Compound  Space group  System  experiment  Functional  Remark  Result
tetragonal CaCl2  -  (101) surface, 10.4 Å film  bulk CaCl2 (Pnnm): band gap = 10.5 eV (single crystal, XPS and quantum yield)  PBEsol  -  calculated VBM–CBM gap 5.10 eV
orthorhombic Cs5Nb2S4Br9  Immm, No. 71  V_Br^0 defect (site 3 of 3), 40-atom cell  -  HSE06  -  calculated energy separation between the highest filled and lowest empty states 1.703 eV; cell spin magnetic moment 1 μ_B; largest single-site spin moment (m_max) 0.775 μ_B
trigonal Sc3GeS2  P-3m1, No. 164  (11-20) surface, 5.6 Å film  -  PBEsol  -  calculated VBM–CBM gap 0.00 eV
FrLiHgSe2  I-4m2  -  -  PBEsol  -  cell parameter a 4.376 Å; lattice parameter c 14.70 Å; density 6.943 g/cm3; ⟨d_NN⟩ 2.894 Å; shortest interatomic distance 2.678 Å
Ta2Ru  Fmmm  -  -  vdW-DF3-opt2  -  volume per atom 16.4 Å3/atom
monoclinic Au2Ag8In  C2/m, No. 12  -  -  PBEsol  -  density of electronic states g(E) within roughly 0.4 eV on either side of the Fermi level 0.269 states/eV per atom
tetragonal Ni3CuAl2  P4/mmm, No. 123  (110) surface, 8.2 Å film  -  HISS  -  calculated VBM–CBM gap 0.00 eV
In5As2Sb3  Imm2  (010) surface, 11.2 Å film  -  rMS-RPBEl  doubtful: it includes the strain energy of another functional's geometry  surface energy 0.32 J/m^2